crystal  case  functional  remark  result
bcc Mo(110) / about 10 Å of melt-quenched TaN / fcc Cu(111) junction  the lowest in energy of 3 small samples, listed from the bottom up, matched at 11:14 surface cells, strained by up to 1.7%, each crystal's close-packed rows turned from the last one's by 4°  r²SCAN  a learned potential made the glass  lower molybdenum net Bader charge per unit area 2.8 e/nm²; σ_Bader(TaN) 0.0 e/nm²; net Bader charge per unit area of the upper Cu -2.9 e/nm²
bcc Mo(001) / Si-terminated C11b MoSi2(001) junction  ordered bottom → top, strained ≤0.8%, close-packed directions in parallel  r²SCAN  an idealized interface  lower molybdenum net Bader charge per unit area 2.4 e/nm²; net Bader charge per area of the upper MoSi2 -2.4 e/nm²
bcc Mo(110) / about 7 Å of melt-quenched MoO2 / fcc Rh(111) junction  the lowest in energy of 3 small samples, listed from the bottom up, matched at 14:15 surface cells, strained by up to 1.7%, each crystal's close-packed rows turned from the last one's by 11°  r²SCAN  a learned potential made the glass  lower molybdenum net Bader charge per unit area 10.4 e/nm²; σ_Bader(MoO2) -6.3 e/nm²; net Bader charge per unit area of the upper Rh -4.1 e/nm²
the bcc Mo(001) / 4 atomic planes of rock-salt TiN(001) / bcc Mo(001) junction  listed from the bottom up, strained by up to 2.6%, close-packed rows parallel  r²SCAN  an idealized interface  lower molybdenum net Bader charge per unit area 0.4 e/nm²; σ_Bader(TiN) -0.9 e/nm²; net Bader charge per unit area of the upper Mo 0.4 e/nm²
bcc Mo(110) / Nb-terminated A15 Nb3Al(001) junction  ordered bottom → top, 12:3 lateral supercell, strained ≤2.6%, close-packed directions in parallel  r²SCAN  an idealized interface  lower molybdenum net Bader charge per unit area -4.4 e/nm²; net Bader charge per area of the upper Nb3Al 4.4 e/nm²